Relaxed structures from a DFT study of O on C's site at the coherent twin boundary on (111) in C (Fd-3m)

They can include metastable forms and reference structures, such as a clean host or a free molecule. Learned potentials proposed many of the starting structures, and made any amorphous part.

A guest at one site (C431O), relaxed in r2SCAN:
432
Lattice="7.5515 -4.3599 0 0 8.7197 0 0 0 37.0507" pbc="T T T"
O 0.231 -0.133 1.316
C 3.784 -2.185 1.514
C 6.291 -2.156 1.53
C 2.549 -0.006 1.498
C 5.027 0.003 1.515
C 7.547 0.013 1.514
C 1.251 2.205 1.525
C 3.763 2.178 1.514
C 6.267 2.174 1.525
C 2.511 4.365 1.515
C 5.012 4.35 1.53
C 1.28 6.515 1.498
C 5.036 -2.907 2.035
C 1.328 -0.767 1.961
C 3.787 -0.73 2.024
C 6.274 -0.698 2.031
C 5.011 1.436 2.028
C 2.505 1.453 2.028
C 7.546 1.464 2.028
C 3.741 3.635 2.031
C 1.262 3.662 2.028
C 2.526 5.805 2.024
C 7.539 -2.649 2.127
C 6.063 3.515 2.127
C 1.226 -0.707 3.529
C 5.022 -2.9 3.573
C 7.534 -2.873 3.582
C 3.764 -0.721 3.567
C 6.277 -0.71 3.578
C 2.503 1.459 3.568
C 5.015 1.456 3.577
C 7.54 1.463 3.568
C 1.247 3.648 3.577
C 3.754 3.639 3.578
C 6.255 3.632 3.582
C 2.506 5.82 3.567
C 6.276 -3.623 4.083
C 2.498 -1.442 4.065
C 5.02 -1.444 4.087
C 7.535 -1.426 4.113
C 1.239 0.74 4.068
C 3.759 0.731 4.086
C 6.277 0.738 4.089
C 2.499 2.915 4.089
C 5.003 2.907 4.114
C 7.53 2.917 4.068
C 1.246 5.099 4.086
C 3.761 5.095 4.087
C 6.277 -3.624 5.625
C 2.496 -1.441 5.617
C 5.019 -1.444 5.627
C 7.536 -1.433 5.64
C 1.241 0.734 5.618
C 3.758 0.733 5.628
C 6.278 0.738 5.63
C 2.5 2.914 5.63
C 5.009 2.91 5.641
C 7.536 2.918 5.618
C 1.244 5.099 5.628
C 3.76 5.096 5.627
C 7.536 -4.351 6.136
C 3.758 -2.17 6.136
C 6.277 -2.169 6.143
C 2.499 0.009 6.136
C 5.019 0.009 6.142
C 7.537 0.015 6.149
C 1.242 2.189 6.141
C 3.756 2.185 6.149
C 6.276 2.19 6.141
C 2.502 4.369 6.142
C 5.017 4.369 6.143
C 1.242 6.551 6.136
C 7.538 -4.352 7.678
C 3.76 -2.171 7.678
C 6.278 -2.172 7.682
C 2.501 0.008 7.679
C 5.02 0.008 7.681
C 7.538 0.012 7.684
C 1.244 2.187 7.681
C 3.759 2.186 7.685
C 6.28 2.189 7.681
C 2.503 4.368 7.681
C 5.02 4.369 7.682
C 1.244 6.55 7.679
C 5.02 -2.898 8.198
C 7.537 -2.899 8.197
C 1.245 -0.718 8.197
C 3.761 -0.718 8.197
C 6.279 -0.718 8.199
C 2.502 1.46 8.2
C 5.02 1.461 8.199
C 7.538 1.463 8.2
C 1.245 3.642 8.199
C 3.761 3.641 8.199
C 6.279 3.642 8.197
C 2.503 5.822 8.197
C 5.022 -2.899 9.763
C 7.539 -2.9 9.763
C 1.247 -0.72 9.763
C 3.764 -0.72 9.762
C 6.281 -0.72 9.763
C 2.505 1.459 9.764
C 5.023 1.46 9.763
C 7.54 1.461 9.764
C 1.247 3.64 9.763
C 3.764 3.64 9.763
C 6.281 3.64 9.763
C 2.505 5.82 9.762
C 7.54 -4.353 10.28
C 3.764 -2.173 10.28
C 6.281 -2.173 10.28
C 2.506 0.006 10.28
C 5.023 0.007 10.28
C 7.54 0.007 10.28
C 1.247 2.186 10.28
C 3.764 2.186 10.28
C 6.282 2.187 10.28
C 2.506 4.367 10.28
C 5.023 4.367 10.28
C 1.248 6.547 10.28
C 7.542 -4.354 11.82
C 3.766 -2.174 11.82
C 6.284 -2.174 11.82
C 2.508 0.005 11.82
C 5.025 0.005 11.82
C 7.542 0.006 11.82
C 1.249 2.185 11.82
C 3.766 2.185 11.82
C 6.284 2.186 11.82
C 2.508 4.365 11.82
C 5.025 4.365 11.82
C 1.249 6.545 11.82
C 6.284 -3.628 12.334
C 2.508 -1.448 12.334
C 5.026 -1.448 12.334
C 7.543 -1.448 12.334
C 1.25 0.732 12.334
C 3.767 0.732 12.334
C 6.284 0.732 12.334
C 2.508 2.912 12.334
C 5.026 2.912 12.334
C 7.543 2.912 12.334
C 1.25 5.092 12.334
C 3.767 5.092 12.334
C 6.286 -3.629 13.874
C 2.51 -1.449 13.875
C 5.028 -1.449 13.874
C 7.545 -1.449 13.874
C 1.252 0.731 13.874
C 3.769 0.731 13.874
C 6.286 0.731 13.874
C 2.51 2.911 13.874
C 5.028 2.911 13.874
C 7.545 2.911 13.874
C 1.252 5.091 13.874
C 3.769 5.091 13.874
C 5.028 -2.903 14.388
C 7.545 -2.903 14.388
C 1.252 -0.723 14.388
C 3.77 -0.723 14.388
C 6.287 -0.723 14.388
C 2.511 1.457 14.388
C 5.028 1.457 14.388
C 7.545 1.457 14.388
C 1.252 3.637 14.388
C 3.77 3.637 14.388
C 6.287 3.637 14.388
C 2.511 5.817 14.388
C 5.03 -2.904 15.929
C 7.547 -2.904 15.929
C 1.254 -0.724 15.929
C 3.772 -0.724 15.929
C 6.289 -0.724 15.929
C 2.513 1.456 15.929
C 5.03 1.456 15.929
C 7.547 1.456 15.929
C 1.254 3.636 15.929
C 3.772 3.636 15.929
C 6.289 3.636 15.929
C 2.513 5.816 15.929
C 7.548 -4.358 16.443
C 3.772 -2.178 16.443
C 6.289 -2.178 16.443
C 2.514 0.002 16.443
C 5.031 0.002 16.443
C 7.548 0.002 16.443
C 1.255 2.182 16.443
C 3.772 2.182 16.443
C 6.289 2.182 16.443
C 2.514 4.362 16.443
C 5.031 4.362 16.443
C 1.255 6.542 16.443
C 7.55 -4.359 17.984
C 3.774 -2.179 17.984
C 6.291 -2.179 17.984
C 2.515 0.001 17.984
C 5.033 0.001 17.984
C 7.55 0.001 17.984
C 1.257 2.181 17.984
C 3.774 2.181 17.984
C 6.291 2.181 17.984
C 2.515 4.361 17.984
C 5.033 4.361 17.984
C 1.257 6.541 17.984
C 6.292 -3.632 18.497
C 2.516 -1.453 18.497
C 5.033 -1.453 18.497
C 7.55 -1.453 18.497
C 1.257 0.727 18.497
C 3.775 0.727 18.497
C 6.292 0.727 18.497
C 2.516 2.907 18.497
C 5.033 2.907 18.497
C 7.55 2.907 18.497
C 1.257 5.087 18.497
C 3.775 5.087 18.497
C 6.294 -3.634 20.038
C 2.518 -1.454 20.038
C 5.035 -1.454 20.038
C 1.259 0.726 20.038
C 3.777 0.726 20.038
C 6.294 0.726 20.038
C 0.001 2.906 20.038
C 2.518 2.906 20.038
C 5.035 2.906 20.038
C 1.259 5.086 20.038
C 3.777 5.086 20.038
C 0.001 7.266 20.038
C 5.036 -2.907 20.552
C 1.26 -0.727 20.552
C 3.777 -0.727 20.552
C 6.294 -0.727 20.552
C 0.001 1.453 20.552
C 2.519 1.453 20.552
C 5.036 1.453 20.552
C 1.26 3.632 20.552
C 3.777 3.632 20.552
C 6.294 3.632 20.552
C 0.001 5.812 20.552
C 2.519 5.812 20.552
C 5.038 -2.908 22.093
C 1.262 -0.728 22.093
C 3.779 -0.728 22.093
C 6.296 -0.728 22.093
C 0.003 1.451 22.093
C 2.521 1.451 22.093
C 5.038 1.451 22.093
C 1.262 3.631 22.093
C 3.779 3.631 22.093
C 6.296 3.631 22.093
C 0.003 5.811 22.093
C 2.521 5.811 22.093
C 3.78 -2.182 22.606
C 6.297 -2.182 22.606
C 0.004 -0.002 22.606
C 2.521 -0.002 22.606
C 5.038 -0.002 22.606
C 1.263 2.178 22.606
C 3.78 2.178 22.606
C 6.297 2.178 22.606
C 0.004 4.358 22.606
C 2.521 4.358 22.606
C 5.038 4.358 22.606
C 1.263 6.538 22.606
C 3.782 -2.183 24.147
C 6.299 -2.183 24.147
C 0.006 -0.003 24.147
C 2.523 -0.003 24.147
C 5.04 -0.003 24.147
C 1.265 2.177 24.147
C 3.782 2.177 24.147
C 6.299 2.177 24.147
C 0.006 4.357 24.147
C 2.523 4.357 24.147
C 5.04 4.357 24.147
C 1.265 6.536 24.147
C 6.299 -3.637 24.661
C 2.524 -1.457 24.661
C 5.041 -1.457 24.661
C 1.265 0.723 24.661
C 3.782 0.723 24.661
C 6.299 0.723 24.661
C 0.007 2.903 24.661
C 2.524 2.903 24.661
C 5.041 2.903 24.661
C 1.265 5.083 24.661
C 3.782 5.083 24.661
C 0.007 7.263 24.661
C 6.301 -3.638 26.201
C 2.526 -1.458 26.201
C 5.043 -1.458 26.201
C 1.267 0.722 26.201
C 3.784 0.722 26.201
C 6.301 0.722 26.201
C 0.008 2.902 26.201
C 2.526 2.902 26.201
C 5.043 2.902 26.201
C 1.267 5.082 26.201
C 3.784 5.082 26.201
C 0.009 7.262 26.201
C 5.043 -2.912 26.718
C 1.268 -0.732 26.718
C 3.785 -0.732 26.718
C 6.302 -0.732 26.718
C 0.009 1.448 26.718
C 2.526 1.448 26.718
C 5.043 1.448 26.718
C 1.268 3.628 26.718
C 3.785 3.628 26.718
C 6.302 3.628 26.718
C 0.009 5.808 26.718
C 2.526 5.808 26.718
C 5.046 -2.913 28.283
C 1.27 -0.733 28.283
C 3.787 -0.733 28.283
C 6.304 -0.733 28.283
C 0.011 1.447 28.283
C 2.529 1.447 28.283
C 5.046 1.447 28.283
C 1.27 3.627 28.283
C 3.787 3.627 28.283
C 6.304 3.627 28.283
C 0.011 5.807 28.283
C 2.529 5.807 28.283
C 6.305 -3.64 28.8
C 2.53 -1.46 28.8
C 5.046 -1.46 28.8
C 1.271 0.72 28.8
C 3.788 0.72 28.8
C 6.305 0.72 28.8
C 0.012 2.9 28.8
C 2.529 2.9 28.8
C 5.046 2.9 28.8
C 1.271 5.08 28.8
C 3.788 5.08 28.8
C 0.012 7.26 28.8
C 6.307 -3.641 30.34
C 2.532 -1.462 30.34
C 5.048 -1.461 30.34
C 1.272 0.719 30.34
C 3.79 0.719 30.339
C 6.307 0.719 30.339
C 0.014 2.898 30.339
C 2.531 2.899 30.339
C 5.048 2.899 30.339
C 1.272 5.078 30.339
C 3.79 5.079 30.34
C 0.014 7.259 30.34
C 3.791 -2.189 30.855
C 6.307 -2.188 30.854
C 0.014 -0.008 30.854
C 2.532 -0.008 30.853
C 5.049 -0.008 30.854
C 1.273 2.172 30.853
C 3.791 2.173 30.853
C 6.307 2.172 30.853
C 0.014 4.351 30.853
C 2.532 4.351 30.854
C 5.049 4.352 30.854
C 1.273 6.531 30.853
C 3.794 -2.19 32.397
C 6.309 -2.189 32.396
C 0.016 -0.009 32.395
C 2.535 -0.009 32.393
C 5.051 -0.009 32.395
C 1.275 2.171 32.394
C 3.793 2.172 32.392
C 6.309 2.171 32.394
C 0.016 4.349 32.393
C 2.533 4.35 32.395
C 5.051 4.351 32.396
C 1.275 6.529 32.393
C 5.054 -2.918 32.913
C 1.276 -0.737 32.905
C 3.794 -0.736 32.908
C 6.309 -0.736 32.909
C 0.016 1.444 32.909
C 2.536 1.446 32.904
C 5.051 1.445 32.908
C 1.274 3.623 32.908
C 3.792 3.624 32.909
C 6.309 3.624 32.909
C 0.016 5.801 32.904
C 2.535 5.803 32.908
C 1.28 -0.739 34.442
C 3.796 -0.737 34.449
C 2.54 1.446 34.441
C 5.052 1.445 34.449
C 1.275 3.622 34.449
C 0.018 5.797 34.441
C 2.536 5.801 34.449
C 5.056 -2.919 34.46
C 6.31 -0.737 34.452
C 0.02 1.444 34.452
C 3.793 3.624 34.452
C 6.311 3.621 34.452
C 1.287 0.721 34.948
C 0.019 7.245 34.948
C 6.321 -3.649 34.979
C 2.538 -1.465 34.959
C 5.054 -1.465 34.968
C 3.796 0.719 34.96
C 6.309 0.718 34.964
C 0.016 2.897 34.967
C 2.533 2.897 34.964
C 5.05 2.898 34.967
C 1.276 5.073 34.96
C 3.796 5.075 34.968
C 6.329 -3.654 36.543
C 2.54 -1.466 36.498
C 5.054 -1.465 36.511
C 1.298 0.72 36.478
C 3.797 0.72 36.5
C 6.306 0.722 36.508
C 0.013 2.899 36.51
C 2.528 2.897 36.508
C 5.048 2.9 36.51
C 1.275 5.072 36.5
C 3.796 5.076 36.511
C 0.025 7.236 36.478
C 3.794 -2.19 37.021
C 6.315 -2.19 37.037
C 0.086 -0.049 36.957
C 2.548 -0.008 37.006
C 5.049 -0.006 37.021
C 1.264 2.173 37.024
C 3.784 2.173 37.022
C 6.302 2.179 37.024
C 5.054 4.346 37.037
C 0.01 4.356 37.022
C 2.53 4.351 37.021
C 1.281 6.517 37.006

A guest at one site (C431O), relaxed in r2SCAN:
432
Lattice="7.5515 -4.3599 0 0 8.7197 0 0 0 37.0507" pbc="T T T"
C 6.296 -2.155 1.518
C 2.472 -0.004 1.515
C 5.013 0.006 1.515
C 6.283 2.145 1.523
C 1.257 2.205 1.518
C 3.77 2.175 1.515
C 0.001 4.361 1.514
C 2.539 4.365 1.515
C 5.081 4.356 1.515
C 1.27 6.505 1.523
C 3.782 6.535 1.515
O 0.001 8.451 1.705
C 5.054 -2.909 2.033
C 3.757 -0.733 2.032
C 6.272 -0.705 2.029
C 5.018 1.44 2.032
C 2.498 1.451 2.033
C 3.795 3.627 2.032
C 1.28 3.655 2.029
C 0.001 5.792 2.036
C 2.534 5.8 2.032
C 0.001 1.715 2.114
C 6.295 3.546 2.092
C 1.258 7.906 2.092
C 3.772 -0.732 3.578
C 6.288 -0.723 3.58
C 2.513 1.449 3.575
C 5.028 1.446 3.581
C 0.001 1.479 3.582
C 1.264 3.637 3.58
C 3.781 3.628 3.578
C 6.286 3.61 3.607
C 0.001 5.801 3.584
C 2.524 5.806 3.581
C 5.039 5.809 3.575
C 1.267 7.97 3.607
C 6.296 -3.635 4.086
C 5.034 -1.456 4.091
C 1.257 0.725 4.086
C 3.772 0.721 4.092
C 6.289 0.722 4.096
C 0.001 2.921 4.116
C 2.518 2.904 4.091
C 5.028 2.895 4.107
C 1.263 5.082 4.096
C 3.781 5.081 4.092
C 0.001 7.249 4.112
C 2.525 7.255 4.107
C 5.035 -1.457 5.634
C 1.257 0.724 5.632
C 3.774 0.722 5.635
C 6.292 0.724 5.638
C 0.001 2.915 5.645
C 2.518 2.903 5.634
C 5.031 2.9 5.642
C 1.261 5.084 5.638
C 3.779 5.082 5.635
C 6.295 5.084 5.632
C 0.001 7.258 5.644
C 2.522 7.26 5.642
C 6.294 -2.181 6.149
C 2.517 -0.003 6.149
C 5.033 -0.004 6.149
C 1.259 2.179 6.149
C 2.519 4.356 6.149
C 5.036 4.357 6.149
C 0.001 8.716 6.148
C 3.774 2.175 6.152
C 6.291 2.175 6.155
C 0.001 4.361 6.157
C 1.261 6.535 6.155
C 3.779 6.535 6.152
C 6.293 -2.183 7.689
C 2.517 -0.003 7.689
C 5.034 -0.003 7.689
C 1.259 2.177 7.689
C 3.775 2.176 7.69
C 6.292 2.176 7.692
C 0.001 4.36 7.692
C 2.518 4.357 7.689
C 5.035 4.357 7.689
C 1.26 6.536 7.692
C 3.778 6.536 7.69
C 0.001 8.717 7.688
C 3.776 -0.73 8.206
C 6.293 -0.729 8.206
C 0.001 1.451 8.205
C 2.517 1.45 8.207
C 5.034 1.45 8.207
C 1.259 3.631 8.206
C 3.776 3.63 8.206
C 6.293 3.631 8.206
C 0.001 5.811 8.209
C 2.519 5.81 8.207
C 5.035 5.81 8.207
C 1.259 7.991 8.206
C 3.776 -0.729 9.77
C 6.293 -0.729 9.77
C 0.001 1.451 9.77
C 2.517 1.451 9.77
C 5.034 1.451 9.771
C 1.259 3.631 9.77
C 3.776 3.631 9.77
C 6.293 3.631 9.77
C 0.001 5.811 9.772
C 2.518 5.81 9.771
C 5.035 5.811 9.77
C 1.259 7.991 9.77
C 6.294 -2.182 10.287
C 2.518 -0.002 10.287
C 5.035 -0.002 10.287
C 1.259 2.178 10.287
C 3.776 2.178 10.287
C 6.293 2.178 10.288
C 0.001 4.358 10.287
C 2.518 4.357 10.287
C 5.035 4.358 10.287
C 1.259 6.538 10.288
C 3.776 6.537 10.287
C 0.001 8.718 10.287
C 6.294 -2.182 11.826
C 2.518 -0.002 11.826
C 5.035 -0.002 11.826
C 1.259 2.178 11.826
C 3.776 2.178 11.826
C 6.293 2.178 11.826
C 0.001 4.358 11.826
C 2.518 4.358 11.826
C 5.035 4.358 11.826
C 1.259 6.538 11.826
C 3.776 6.538 11.826
C 0.001 8.718 11.826
C 5.035 -1.455 12.339
C 1.259 0.725 12.339
C 3.776 0.725 12.339
C 6.293 0.725 12.339
C 0.001 2.905 12.339
C 2.518 2.905 12.339
C 5.035 2.905 12.339
C 1.259 5.085 12.339
C 3.776 5.085 12.339
C 6.293 5.085 12.339
C 0.001 7.265 12.339
C 2.518 7.265 12.339
C 5.035 -1.455 13.879
C 1.259 0.725 13.879
C 3.776 0.725 13.879
C 6.293 0.725 13.879
C 0.001 2.905 13.879
C 2.518 2.905 13.879
C 5.035 2.905 13.879
C 1.259 5.085 13.879
C 3.776 5.085 13.879
C 6.293 5.085 13.879
C 0.001 7.265 13.879
C 2.518 7.265 13.879
C 3.776 -0.728 14.392
C 6.293 -0.728 14.392
C 0.001 1.452 14.392
C 2.518 1.452 14.392
C 5.035 1.452 14.392
C 1.259 3.632 14.392
C 3.776 3.632 14.392
C 6.293 3.632 14.392
C 0.001 5.812 14.392
C 2.518 5.812 14.392
C 5.035 5.812 14.392
C 1.259 7.992 14.392
C 5.035 -2.908 15.932
C 1.259 -0.728 15.932
C 3.776 -0.728 15.932
C 6.293 -0.728 15.932
C 0.001 1.452 15.932
C 2.518 1.452 15.932
C 5.035 1.452 15.932
C 1.259 3.632 15.932
C 3.776 3.632 15.932
C 6.293 3.632 15.932
C 0.001 5.812 15.932
C 2.518 5.812 15.932
C 3.776 -2.181 16.445
C 6.293 -2.181 16.445
C 0.001 -0.001 16.445
C 2.518 -0.001 16.445
C 5.035 -0.001 16.445
C 1.259 2.179 16.445
C 3.776 2.179 16.445
C 6.293 2.179 16.445
C 0.001 4.359 16.445
C 2.518 4.359 16.445
C 5.035 4.359 16.445
C 1.259 6.539 16.445
C 3.776 -2.181 17.985
C 6.293 -2.181 17.985
C 0.001 -0.001 17.985
C 2.518 -0.001 17.985
C 5.035 -0.001 17.985
C 1.259 2.179 17.985
C 3.776 2.179 17.985
C 6.293 2.179 17.985
C 0.001 4.359 17.985
C 2.518 4.359 17.985
C 5.035 4.359 17.985
C 1.259 6.539 17.985
C 6.293 -3.634 18.498
C 2.518 -1.454 18.498
C 5.035 -1.454 18.498
C 1.259 0.726 18.498
C 3.776 0.726 18.498
C 6.293 0.726 18.498
C 0.001 2.906 18.498
C 2.518 2.906 18.498
C 5.035 2.906 18.498
C 1.259 5.086 18.498
C 3.776 5.086 18.498
C 0.001 7.266 18.498
C 6.293 -3.634 20.038
C 2.518 -1.454 20.038
C 5.035 -1.454 20.038
C 1.259 0.726 20.038
C 3.776 0.726 20.038
C 6.293 0.726 20.038
C 0.001 2.906 20.038
C 2.518 2.906 20.038
C 5.035 2.906 20.038
C 1.259 5.086 20.038
C 3.776 5.086 20.038
C 0.001 7.266 20.038
C 5.035 -2.907 20.551
C 1.259 -0.727 20.551
C 3.776 -0.727 20.551
C 6.293 -0.727 20.551
C 0.001 1.453 20.551
C 2.518 1.453 20.551
C 5.035 1.453 20.551
C 1.259 3.633 20.551
C 3.776 3.633 20.551
C 6.293 3.633 20.551
C 0.001 5.813 20.551
C 2.518 5.813 20.551
C 5.035 -2.906 22.091
C 1.259 -0.727 22.091
C 3.776 -0.727 22.091
C 6.293 -0.727 22.091
C 0.001 1.453 22.091
C 2.518 1.453 22.091
C 5.035 1.453 22.091
C 1.259 3.633 22.091
C 3.776 3.633 22.091
C 6.293 3.633 22.091
C 0.001 5.813 22.091
C 2.518 5.813 22.091
C 3.776 -2.18 22.605
C 6.293 -2.18 22.605
C 0.001 0 22.605
C 2.518 0 22.605
C 5.035 0 22.605
C 1.259 2.18 22.605
C 3.776 2.18 22.605
C 6.293 2.18 22.605
C 0.001 4.36 22.605
C 2.518 4.36 22.605
C 5.035 4.36 22.605
C 1.259 6.54 22.605
C 3.776 -2.179 24.144
C 6.293 -2.179 24.144
C 0.001 0 24.144
C 2.518 0 24.144
C 5.035 0 24.144
C 1.259 2.18 24.144
C 3.776 2.18 24.144
C 6.293 2.18 24.144
C 0.001 4.36 24.144
C 2.518 4.36 24.144
C 5.035 4.36 24.144
C 1.259 6.54 24.144
C 6.293 -3.633 24.658
C 2.518 -1.453 24.658
C 5.035 -1.453 24.658
C 1.259 0.727 24.658
C 3.776 0.727 24.658
C 6.293 0.727 24.658
C 0.001 2.907 24.658
C 2.518 2.907 24.658
C 5.035 2.907 24.658
C 1.259 5.087 24.658
C 3.776 5.087 24.658
C 0.001 7.267 24.658
C 6.293 -3.632 26.196
C 2.518 -1.452 26.196
C 5.035 -1.452 26.196
C 1.259 0.728 26.196
C 3.776 0.728 26.196
C 6.293 0.728 26.196
C 0.001 2.907 26.196
C 2.518 2.907 26.196
C 5.035 2.907 26.196
C 1.259 5.087 26.196
C 3.776 5.087 26.196
C 0.001 7.267 26.196
C 5.035 -2.906 26.713
C 1.259 -0.726 26.713
C 3.776 -0.726 26.713
C 6.293 -0.726 26.713
C 0.001 1.454 26.713
C 2.518 1.454 26.713
C 5.035 1.454 26.713
C 1.259 3.634 26.713
C 3.776 3.634 26.713
C 6.294 3.634 26.713
C 0.001 5.814 26.713
C 2.518 5.814 26.713
C 5.035 -2.905 28.277
C 1.259 -0.725 28.277
C 3.776 -0.725 28.277
C 6.293 -0.725 28.277
C 0.001 1.455 28.277
C 2.518 1.455 28.277
C 5.035 1.455 28.277
C 1.259 3.634 28.277
C 3.776 3.635 28.277
C 6.294 3.635 28.277
C 0.001 5.814 28.277
C 2.518 5.815 28.277
C 6.293 -3.632 28.794
C 2.517 -1.452 28.793
C 5.035 -1.452 28.794
C 1.259 0.728 28.794
C 3.777 0.728 28.794
C 6.293 0.728 28.794
C 0.001 2.908 28.793
C 2.518 2.908 28.794
C 5.035 2.908 28.793
C 1.259 5.088 28.794
C 3.776 5.088 28.794
C 0.001 7.268 28.794
C 6.293 -3.631 30.333
C 2.517 -1.451 30.332
C 5.034 -1.451 30.332
C 1.259 0.729 30.333
C 3.777 0.729 30.332
C 6.293 0.728 30.333
C 0.001 2.908 30.331
C 2.518 2.909 30.332
C 5.035 2.909 30.332
C 1.259 5.088 30.333
C 3.776 5.089 30.332
C 0.001 7.268 30.333
C 3.775 -2.177 30.845
C 6.293 -2.177 30.845
C 0.001 0.002 30.846
C 2.518 0.002 30.846
C 5.035 0.002 30.847
C 1.26 2.183 30.845
C 3.778 2.183 30.845
C 6.293 2.181 30.846
C 0.001 4.36 30.845
C 2.518 4.362 30.847
C 5.034 4.362 30.846
C 1.259 6.541 30.846
C 3.774 -2.177 32.384
C 6.292 -2.176 32.384
C 0.001 0.002 32.386
C 2.519 0.003 32.385
C 5.034 0.002 32.388
C 1.261 2.184 32.384
C 3.778 2.183 32.384
C 6.293 2.18 32.386
C 0.001 4.36 32.384
C 2.518 4.362 32.388
C 5.033 4.363 32.385
C 1.26 6.54 32.386
C 5.03 -2.901 32.894
C 1.261 -0.726 32.897
C 3.776 -0.724 32.902
C 6.293 -0.724 32.901
C 0.001 1.458 32.896
C 2.523 1.459 32.894
C 5.035 1.455 32.902
C 1.26 3.635 32.901
C 3.777 3.636 32.902
C 6.291 3.634 32.897
C 0.001 5.809 32.895
C 2.518 5.815 32.902
C 5.028 -2.899 34.43
C 1.263 -0.726 34.435
C 3.775 -0.724 34.446
C 6.292 -0.724 34.445
C 0.001 1.461 34.432
C 2.524 1.461 34.43
C 5.034 1.455 34.446
C 1.26 3.636 34.445
C 3.777 3.636 34.446
C 6.29 3.634 34.435
C 0.001 5.807 34.432
C 2.518 5.815 34.446
C 6.278 -3.619 34.931
C 1.274 0.74 34.931
C 0.001 7.25 34.934
C 2.518 -1.452 34.959
C 5.033 -1.45 34.958
C 3.774 0.729 34.959
C 6.293 0.728 34.958
C 0.001 2.911 34.957
C 2.519 2.91 34.958
C 5.035 2.908 34.959
C 1.26 5.088 34.958
C 3.779 5.089 34.959
C 6.297 -3.626 36.474
C 2.516 -1.453 36.506
C 5.036 -1.451 36.505
C 1.256 0.734 36.474
C 3.768 0.727 36.507
C 6.293 0.731 36.505
C 0.001 2.911 36.502
C 2.516 2.908 36.505
C 5.037 2.907 36.506
C 1.26 5.091 36.505
C 3.785 5.087 36.507
C 0.001 7.271 36.475
C 0.001 0.011 36.741
C 3.779 -2.179 37.021
C 6.299 -2.176 37.017
C 2.498 -0.002 37.018
C 5.028 0.003 37.02
C 1.253 2.184 37.017
C 3.773 2.181 37.021
C 6.294 2.185 37.02
C 0.001 4.364 37.019
C 2.525 4.363 37.02
C 5.055 4.358 37.018
C 1.259 6.545 37.02
